DFT results

At the HSE06-D3(BJ)//r2SCAN+rVV10 level, the etch step (*O)SiF3 + MeOH(g) → *OH + SiF3(OCH3)(g) (MeOH breaking the last Si-O back bond; once the site has reacted with 2 HF) on OH-terminated SiO2(101) (α-cristobalite, single silanols, 4.9 OH nm⁻²) (1.63 nm² supercell) shows a computed initial thin-slab band gap including surface states of 7.73 eV, a highest occupied orbital energy of the initial slab on the absolute vacuum scale of -9.20 eV, a lowest unoccupied orbital energy of the initial slab on the absolute vacuum scale of -1.47 eV, a computed electronic gap of the thin product slab (surface states included, no gas-phase products present) of 7.50 eV, a highest occupied energy level of the slab relative to vacuum after the reaction step and removal of any gaseous product of -8.89 eV and an E_LUMO of the reacted slab (E_vac = 0, any gas product removed) of -1.39 eV.

At the r2SCAN+rVV10 level, the etch step (*N)2SiF2 + HF(g) + MeOH(g) → (*N)SiF3 + *NH + CH3OH(g) (HF breaking the Si-N back bond, with MeOH as the proton's relay; once the site has reacted with 1 HF; the site also has a dative bond to *NH2) on β-Si3N4(0001) with 6.0 NH2 and 6.0 NH per nm² (1.50 nm² cell) shows a computed initial thin-slab band gap including surface states of 3.86 eV and a computed electronic gap of the thin product slab (surface states included, no gas-phase products present) of 3.95 eV.

At the r2SCAN+rVV10 level, the etch step (*Si)2(*SiH)Si(OH) + H2O(g) → (*Si)(*SiH)Si(OH)2 + *SiH (H2O breaking the Si-Si back bond) on Si(100)-(2×1), with one H on each dimer atom (1.18 nm² cell) (remark: its k-points omit Γ, so the gap may be too wide) shows a computed initial thin-slab band gap including surface states of 1.66 eV, a computed thin-slab energy gap at the reaction saddle point, taking surface states into account of 1.38 eV and a computed thin-slab energy gap with the products still on the surface, taking surface states into account of 1.77 eV.

At the HSE06-D3(BJ)//r2SCAN+rVV10 level, the etch step *Al + *OH + HF(g) + NH3(g) → *Al-F + H2O(g) + NH3(g) (HF turning OH into H2O, with NH3 as the proton's relay) on AlN(0001), with OH on three in four of the top Al atoms and H2O on the rest (1.00 nm² cell) (remark: one edge is a state of the slab's back; other bonds change too; the polar slab has an unscreened field; the saddle covers only a later part of the step; the surface is metastable, as it has a lower form) shows a computed thin-slab energy gap at the reaction saddle point, taking surface states into account of 3.98 eV.

According to HSE06-D3(BJ)//r2SCAN+rVV10, the etch step (*Ge)2(*GeH)GeF + HF(g) + NH3(g) → (*Ge)2GeF2 + *GeH2 + NH3(g) (HF breaking the Ge-Ge dimer bond, with NH3 as the proton's relay) on H/Ge(100)-(2×1) with H-Ge-Ge-H dimers (1.28 nm² supercell) (remark: its k-points omit Γ, so the gap may be too wide) has a computed initial thin-slab band gap including surface states of 1.75 eV, a highest occupied orbital energy of the initial slab on the absolute vacuum scale of -5.41 eV, a lowest unoccupied orbital energy of the initial slab on the absolute vacuum scale of -3.66 eV, a computed electronic gap of the thin product slab (surface states included, no gas-phase products present) of 1.83 eV, a highest occupied energy level of the slab relative to vacuum after the reaction step and removal of any gaseous product of -5.45 eV and an E_LUMO of the reacted slab (E_vac = 0, any gas product removed) of -3.62 eV.

According to r2SCAN+rVV10, the etch step (*Si)SiF3 + HF(g) → *SiH + SiF4(g) (HF breaking the last Si-Si back bond; once the site has reacted with 2 F2) on Si0.5Ge0.5(100)-(2×1), with one F on each dimer atom (at the Si that starts bonded to F at 1.56, F at 1.58, F at 1.59 and Si at 2.34 Å, whose 2.34 Å bond breaks, 1.22 nm² cell) (remark: its k-points omit Γ, so the gap may be too wide; may include the relief of strain in an etched pit; one random arrangement of the alloy; other bonds change too) has a computed electronic gap of the thin product slab (surface states included, no gas-phase products present) of 1.64 eV.

According to HSE06-D3(BJ)//r2SCAN+rVV10, the etch step *Zr + *OH + HCl(g) → *Zr-Cl + H2O(g) (HCl turning OH into H2O) on hydroxylated monoclinic ZrO2(-111), with 2.3 terminal OH, 2.3 bridging OH and 2.3 H2O per nm² (1.33 nm² supercell) has a computed initial thin-slab band gap including surface states of 5.58 eV, a highest occupied orbital energy of the initial slab on the absolute vacuum scale of -7.37 eV, a lowest unoccupied orbital energy of the initial slab on the absolute vacuum scale of -1.79 eV, a computed electronic gap of the thin product slab (surface states included, no gas-phase products present) of 5.51 eV, a highest occupied energy level of the slab relative to vacuum after the reaction step and removal of any gaseous product of -7.54 eV and an E_LUMO of the reacted slab (E_vac = 0, any gas product removed) of -2.03 eV.